underdense amorphous InGaZnO4 of density 4.75 g/cm³, In atom (with a share of the trapped electrons; neighbours O at 2.01, 2.19 and 2.31 Å; nearest metal In at 2.72 Å; 2.7 Å from the defect) at interstitial H (charge -1; as a hydroxyl; nearest metals Zn at 2.6 Å, Zn at 2.6 Å, In at 2.7 Å, Ga at 2.8 Å and Ga at 3.1 Å) | r2SCAN ΔSCF (remark: not checked against measurements; a learned potential made the glass; metals trap two of the electrons, and in HSE06 such forms are almost never as stable as charge +1; without the cell's charged background, about 0.2 eV higher per unit of positive charge) | In 3d XPS binding energy shift vs. the mean over In atoms in the defect-free film -0.01 eV
amorphous form of In2O3, In atom (neighbours O at 2.07, 2.07, 2.07, 2.16 and 2.19 Å; nearest metal In at 3.15 Å), quenched sample no. 2, free of defects | LAK ΔSCF on r2SCAN geometries (remark: not checked against measurements; a learned potential made the glass) | In 3d XPS binding energy shift vs. the mean over In atoms in the defect-free film -0.32 eV